Calculations on Hf4NiGa [P4/mcc] with r²SCAN (remark: the magnetic order is undecided) yield a largest atomic moment of 0.06 μB, a magnetisation of 0.05 T, a size of the spin polarisation at Fermi level of 2 % and a lead of parallel spins over the best other order of 2 meV per magnetic atom.